First-principles data

With PBEsol+DMFT at 600 K, paramagnetic, we obtain for Cu3VO6 (space group #36) a maximum DMFT instantaneous local moment √⟨m_z²⟩ of 0.95 μ_B and a max. long-lived local moment mz (DMFT, PM phase) of 0.83 μ_B.
Calculations on SbSiSe4 (space group #166) with r²SCAN+rVV10 yield a net magnetic moment μ of 0.0 μ_B/atom.